Calculated properties

## Ag$_2$Te$_2$Se [R$\bar{3}$m]
r2SCAN+rVV10 results
energy of formation: -0.01 eV/atom

## GdMgIn [P$\bar{6}$2m]
r2SCAN meta-GGA results
energy of formation: -0.49 eV/atom

## Mo$_3$Al$_2$Si$_4$ [C2]
r2SCAN meta-GGA results
energy of formation: -0.44 eV/atom

## LiBa$_{16}$Cu$_{15}$O$_{24}$ [Cm], ISPIN = 1
r2SCANh results
energy of formation: -1.88 eV/atom

## La$_3$Ni$_4$Si$_4$ [Immm]
r2SCAN meta-GGA results
energy of formation: -0.76 eV/atom

## osmium disilicide (OsSi$_2$) [Cmce]
r2SCAN+rVV10 results
energy of formation: -0.48 eV/atom
observed: formation enthalpy -114.7 kJ/mol

## MgZnGeS$_4$ [I$\bar{4}$]
r2SCAN meta-GGA results
energy of formation: -0.89 eV/atom

## Sr$_3$Zr$_4$Sn(AsO$_4$)$_8$ [Cm]
r2SCANh results
energy of formation: -2.27 eV/atom

## double perovskite barium indium niobate
r2SCAN meta-GGA results
energy of formation: -2.90 eV/atom

## barium hexafluoroantimonate (BaSb$_2$F$_{12}$) [P$\bar{1}$]
r2SCAN+rVV10 results
energy of formation: -2.94 eV/atom

## Ga$_2$Ge$_2$O$_7$ [C2/c]
r2SCAN meta-GGA results
energy of formation: -1.91 eV/atom

## Mg$_4$PdGa [I422]
r2SCAN meta-GGA results
energy of formation: -0.36 eV/atom